Al5GaPAs5 (#8) was studied in r2SCAN+D4, where its hole effective mass mh* harmonically averaged over directions equals 0.259 m0.